DFT results

crystal, space group, system, method, remark, result, experimental value
CsSbS₂, "P2₁/c, no. 14", -, HSE06+D3, -, formation energy from the elements -0.85 eV/atom, -
Sr₃CaS₄, "Cmmm, no. 65", -, "PBEsol, with HSE06's band energies", -, acoustic-phonon share of the inverse hole mobility 1/μh (nearest 5%) 5 %; momentum relaxation time τm for holes 11 fs; full-matrix-element hole mobility along the axis where it is largest 21 cm2/V·s; thermopower magnitude at a hole density of 10¹⁸ cm⁻³ from the same model 490 μV/K; density of states effective mass m*d of holes from HSE06 bands 1.27 m_0; weighted hole mobility μ(m*_DOS/me)^(3/2) 29 cm2/V·s, -
Ca2Cu2HfS5, C2/m, -, PBE0, -, volume 19.6 A^3/atom, -
Ta₂O₅, "Pmmn, no. 59", -, DFT (r2SCAN), -, ε∞ (r2SCAN) 4.68, Ta2O5 (phase not stated): electronic permittivity 4.8
Sr₃Sc₄O₉, "R3, no. 146", -, the Bethe-Salpeter equation for an X-ray absorption spectrum (on r²SCAN's bands), at one of O's 3 sites, σ_abs at the first O K-edge XAS peak (BSE) 1.45 Mb, -
Ga₂SiTe, "I4̄2d, no. 122", -, DFT (r2SCAN), -, "lattice thermal conductivity along the a axis at room temperature from the Boltzmann transport equation with r2SCAN 12.24 W/(m K); phonon thermal conductivity along b at room temperature from r²SCAN Boltzmann transport calculations 12.24 W/(m K); c-axis phonon thermal conductivity κph at room temperature (Boltzmann transport equation, r²SCAN meta-GGA) 10.89 W/(m K); phonon mean free path at 50% cumulative lattice thermal conductivity at room temperature (BTE, r2SCAN) 155.2 nm; mean κ_lat at room temperature with no phonon–isotope scattering (r2SCAN phonon BTE) 12.17 W/(m K); fractional four-phonon contribution to the inverse lifetime of heat-carrying phonons at room temperature from Boltzmann transport theory at the r2SCAN level 10.0 %", -
TiMoAl6, P4/mmm, -, DFT (r2SCAN), -, magnetic moment 0.00 μ_B/atom, -
BaRuGe, P4/nmm, -, DFT (r2SCAN), -, crystal density 6.26 g/cm^3; energy relative to competing phases 5 meV/atom; cohesive energy (E_coh) 4.58 eV/atom; Fermi-level density of states 0.32 per eV per atom, -
Zr5Te4, I4/m, (210) surface, DFT (r2SCAN), -, E_surf 0.63 J m-2, -
BiScS3, Pnma, temperature: 300, Boltzmann equation in r²SCAN+rVV10, -, "r2SCAN BTE lattice thermal conductivity at room temperature, averaged over x, y and z 2.73 W/(m K); smallest principal value of the lattice thermal conductivity tensor at room temperature from the Boltzmann transport equation with r²SCAN 1.26 W/(m K); r2SCAN Boltzmann-transport lattice thermal conductivity anisotropy (highest/lowest direction) at room temperature 4.21; average frequency-normalised phonon broadening at room temperature from r2SCAN including dispersion interactions 2.1 %; wave-like tunneling fraction of the lattice thermal conductivity at room temperature from r2SCAN with van der Waals corrections 7.70 %", -
ThPtSi, "P6̄m2, no. 187", (112̄1) face, DFT (r2SCAN), -, E_surf 1.56 J m-2, -
AuAsS, "Pca2₁, no. 29", -, hybrid DFT (HSE06), -, calculated band gap 0.76 eV, -
Cd₄BeSe₅, "I4̄, no. 82", "temperature: 300, mass of: Cd, mass: 200.6", "Boltzmann equation in PET-MAD, on a structure that the potential relaxed and DFT didn't, with Cd's mass set to 200.6", -, "wave-like tunneling fraction of κL at room temperature from the Boltzmann transport equation with a machine learning potential and one element's atomic mass altered 1.78 %; proportion of heat-carrying phonon scattering due to 4-phonon interactions at room temperature (Peierls-Boltzmann equation, machine-learning force field, one element assigned a different mass) 18.0 %; mean free path above which phonons carry half of the heat at room temperature (Boltzmann transport equation, machine-learned potential, altered mass for one element) 190.2 nm; phonon BTE thermal conductivity in the a direction at room temperature from an ML potential with a modified mass for one atomic species 3.63 W/(m K); κL along b at room temperature (BTE, MLIP, one element's mass modified) 3.63 W/(m K); MLIP-based κph parallel to c at room temperature from the Peierls–Boltzmann equation, with one element assigned a different atomic mass 3.53 W/(m K)", -
A15 Ti₃Hg, "Pm3̄n, no. 223", -, G₀W₀@r²SCAN, -, hot-electron lifetime at 2 eV (G0W0) 3.28 fs; electron inelastic mean free path λ at 2 eV in the G0W0 approximation 0.7 nm; electron inelastic mean free path λ at 5 eV in the G0W0 approximation 0.4 nm; hot-hole lifetime at 2 eV (G0W0) 2.3 fs; hot-hole inelastic mean free path λh at 2 eV from one-shot GW 0.8 nm, -
BaPtBi, "P6̄m2, no. 187", -, "Meep, on r²SCAN+rVV10", -, wire-grid polarizer extinction ratio at 365 nm 21.8 dB; optical transmission through the wire-grid polarizer (WGP) at 365 nm 67 %, -
Cd2Zn2TeSe3, C2, -, r²SCANh, -, formation energy from the elements -0.78 eV/atom, -
Sr₂Cu₆P₅, "I4/mmm, no. 139", -, DFT (r2SCAN), -, crystal density 5.75 g/cm^3; energy relative to competing phases 13 meV/atom; cohesive energy (E_coh) 3.91 eV/atom; Fermi-level density of states 0.19 per eV per atom, -
Ga2Te3, Cc, -, r²SCAN with independent particles and HSE06's gap, -, polarization-dependent absorption edge shift 0.29 eV; electronic contribution to the relative permittivity at the independent-particle level 9.52; theoretical maximum solar cell efficiency for a film 30 nm thick 10.47 %; absorption coefficient at 589 nm 9.63 per μm, -
Ti₂SnO₆, "P3̄1m, no. 162", -, r²SCAN+rVV10, without LO-TO splitting, ω_max(Γ) 751 cm-1, -
Ho₃CrC₃, "Cmcm, no. 63", -, DFT (r2SCAN), -, formation energy from the elements -0.47 eV/atom, -
CaIrIn₄, "Pmma, no. 51", -, "the bands' velocities (r²SCAN, with PBEsol's spin-orbit correction)", -, ħω_p (r²SCAN) 3.31 eV, -
HfZrO4, P21/c, "temperature: 300, mass of: Zr, mass: 178.5", "Boltzmann equation in r²SCAN, with Zr's mass set to 178.5", -, "κl,avg (300 K, BTE, r2SCAN, mass of one element modified) 17.32 W/(m K); r2SCAN Boltzmann-transport lattice thermal conductivity κl along the best-conducting direction at room temperature after mass substitution on one element 21.41 W/(m K); lattice thermal conductivity along the least conductive direction at room temperature (BTE, r2SCAN, one element's atomic mass modified) 15.05 W/(m K); ratio of κph along the most conductive direction to that along the least conductive at room temperature with one element assigned a different mass (Boltzmann transport, r²SCAN meta-GGA) 1.42; isotopically pure average lattice thermal conductivity at room temperature (r2SCAN, BTE, one element's mass changed) 17.57 W/(m K); average phonon linewidth-to-frequency ratio at room temperature from the r2SCAN Boltzmann transport equation with the mass of one element modified 1.75 %", -
As₂OS₂, "P1̄, no. 2", (012̄) face, r²SCAN+rVV10, -, E_surf 0.25 J m-2, -
W₃Fe₃C, "Fd3̄m, no. 227", -, DFT (r2SCAN), -, crystal density 13.92 g/cm^3; energy relative to competing phases 91 meV/atom; cohesive energy (E_coh) 6.46 eV/atom; Fermi-level density of states 0.70 per eV per atom, -
MgCdSe₂, "Pna2₁, no. 33", -, DFT (r2SCAN), -, bulk modulus 50 GPa, -
MgCdTe2, R3m, -, r²SCAN+rVV10, -, "lattice thermal conductivity along the a axis at room temperature from the Boltzmann transport equation with r2SCAN 6.07 W/(m K); phonon thermal conductivity along b at room temperature from r²SCAN Boltzmann transport calculations 6.07 W/(m K); c-axis phonon thermal conductivity κph at room temperature (Boltzmann transport equation, r²SCAN meta-GGA) 5.27 W/(m K); phonon mean free path at 50% cumulative lattice thermal conductivity at room temperature (BTE, r2SCAN) 94.8 nm; mean κ_lat at room temperature with no phonon–isotope scattering (r2SCAN phonon BTE) 5.93 W/(m K); fractional four-phonon contribution to the inverse lifetime of heat-carrying phonons at room temperature from Boltzmann transport theory at the r2SCAN level 24.0 %", -
LiSn₄Se₈, "F4̄3m, no. 216", (100) face, DFT (r2SCAN), -, vacuum work function 4.89 eV, -
CuNb2CS2, P3m1, -, linear response in r²SCAN, -, electron-phonon coupling constant 0.61, -
Pb₃GeS₄, "I4/mmm, no. 139", -, r²SCAN+rVV10, -, magnetic moment 0.00 μ_B/atom, -
Bi₃SbTe₆, "R3̄m, no. 166", -, r²SCAN+rVV10, -, crystal density 7.29 g/cm^3; energy relative to competing phases -2 meV/atom; cohesive energy (E_coh) 2.78 eV/atom, -
La2CF, R-3m, -, DFT (r2SCAN), "without scattering by electrons; metallic, and in good metals electrons carry most of the heat; the lattice part leaves out scattering by electrons, so may be too high", "lattice thermal conductivity along the a axis at room temperature from the Boltzmann transport equation with r2SCAN 6.67 W/(m K); phonon thermal conductivity along b at room temperature from r²SCAN Boltzmann transport calculations 6.67 W/(m K); c-axis phonon thermal conductivity κph at room temperature (Boltzmann transport equation, r²SCAN meta-GGA) 1.69 W/(m K); mean κ_lat at room temperature with no phonon–isotope scattering (r2SCAN phonon BTE) 5.02 W/(m K); LTC in the direction of easiest heat flow at room temperature from the phonon Boltzmann equation at the r2SCAN level 6.67 W/(m K)", -
orthorhombic Fe₃B, "Pnma, no. 62", (011) face, DFT (r2SCAN), -, E_surf 2.60 J m-2, -